Calculated properties

We ran r2SCAN on Ru at the Σ19 (116) symmetric tilt grain boundary about [1-10] in bcc Mo (solute replacing Mo at 1.9 Å from the GB plane, coverage of 1 atom per 0.61 nm²) (remark: this method missed its lab check) and found that its segregation energy from a substitutional site in bulk Mo (negative if bound) is -0.67 eV.